DFT results

Na4La2TcReN8 (C2) was studied in r²SCAN0, where its median of the energy distribution of optical transitions equals 6.790 eV.